Crystal, Symmetry, Method, Theoretical energy band gap [eV]
SnZr2, P4/nmm, DFT (PBEsol), 0.00